DFT results

HSE06 run on Mg_Ga with added H near the a-HfO2/a-InGa3Zn2O8 interface, a-InGa3Zn2O8 side of interface 1, d = 2.9 Å (remark: one site in one model; a metastable level; this method missed its lab check) finished: transition level above valence band of amorphous InGa3Zn2O8 (+2/+1) = 1.38 eV, transition level above valence band of amorphous InGa3Zn2O8 (+1/0) = 1.05 eV